First-principles data

orthorhombic iridium disulfide (Pbcn) by DFT-r2SCAN -> computed VBM–CBM gap 0.0 eV; vs observed: IrS2 (Pnma): optical gap 0.9 eV (300 K, direct)
monoclinic Li$_2$TcCl$_6$ (C2) by DFT-r2SCAN -> computed VBM–CBM gap 2.2 eV